First-principles data

When the initial uptake of MoO2Cl2 after the inhibitor (dimethylamino)trimethylsilane (100 Pa; a full layer wherever it stays) on TiN(111), with a full layer of NH in the places of the next N versus amorphous HfO2 with 6.7 OH per nm² (precursor at 10 Pa) is calculated with transition-state theory on rev-vdW-DF2//r2SCAN+rVV10 (no better than guessing on published processes) (remark: this method missed its lab check on sticking probabilities; first steps on ideal surfaces, not a film's selectivity; one patch of a glass that a learned potential made; the limits are for a further step that takes 1 s or no time; this approach missed its lab check on selectivity), the lower limit of log10 of the uptake rate on NH-covered TiN over that on HfO2 (250 °C) is -2.1 and the upper limit of log10 of the uptake rate on NH-covered TiN over that on HfO2 (250 °C) is 1.0.